- Ca₃AsClBr₂ (P4/mmm, tetragonal): HLE16 harmonic average of the effective mass of holes over crystal directions 0.567 m_e
- SbCl5 (P63/mmc), at 1.5 GPa: TASK (remark: doubtful) harmonic average of the effective mass of holes over crystal directions 3.817 m_e
- PbSi₄O₉ (C2, monoclinic): r2SCAN (remark: doubtful) harmonic average of the effective mass of holes over crystal directions 2.543 m_e
- C₁₈H₄Cl₄As₄S₄ (P1̄, triclinic), +3% strain along [001], no Poisson relaxation: r2SCAN+D3(BJ) (remark: doubtful) harmonic average of the effective mass of holes over crystal directions 2.946 m_e
- C₂₆H₁₂Te₈ (P1̄, triclinic): rVV10 (remark: doubtful) harmonic average of the effective mass of holes over crystal directions 1.209 m_e
- SrPtO₃ (Cmcm, orthorhombic): PBEsol (remark: doubtful) harmonic average of the effective mass of holes over crystal directions 1.753 m_e
- SrCdS₂O₈ (R3̄, rhombohedral): HSE06 (remark: doubtful) harmonic average of the effective mass of holes over crystal directions 3.044 m_e
- MgCdBe2Te4 (P3m1): r2SCAN harmonic average of the effective mass of holes over crystal directions 0.374 m_e